{"compound": "tetragonal Co3Ni2Si10", "space_group": "I4/mmm", "system": "Zn_Si defect (site 1 of 3), doped with 10% zinc", "method": "r2SCAN meta-GGA", "DOS within ~0.4 eV of EF [states/eV per atom]": 0.330}
{"compound": "rhombohedral BiRu3O6", "space_group": "R3", "method": "r2SCAN meta-GGA", "a-axis lattice constant [angstrom]": 5.535, "lattice parameter c [angstrom]": 13.00}
{"compound": "monoclinic ordered Hf0.5Zr0.5S2", "space_group": "C2/m", "system": "sheet, 2-layer", "method": "HISS", "ionisation energy [eV]": 7.47}
{"compound": "tetragonal LaFeCoB2", "space_group": "I-4m2", "method": "r2SCAN meta-GGA", "B0 [GPa]": 140}
{"compound": "orthorhombic V3AlN", "space_group": "Cmcm", "method": "GGA-PBEsol", "calculated density [g/cm^3]": 5.469, "mean nearest-neighbor separation [angstrom]": 2.087, "a-axis lattice constant [angstrom]": 2.867, "cell parameter along the b axis [angstrom]": 10.34, "lattice parameter c [angstrom]": 7.941, "average distance between Al and its 8 nearest neighbours [angstrom]": 2.614}
{"compound": "cubic IrPt3", "space_group": "Pm-3m", "method": "BEEF-vdW", "DOS within ~0.4 eV of EF [states/eV per atom]": 1.439}
{"compound": "L12 Ni3Sn", "system": "Nb_Sn defect, on 1 of 8 sublattice sites", "method": "GGA-PBEsol", "substitution energy E_sub [eV]": -0.54}
{"compound": "monoclinic Sb6S4Se2Te3", "space_group": "Cm", "method": "HSE12s", "average electron effective mass [mₑ]": 0.20}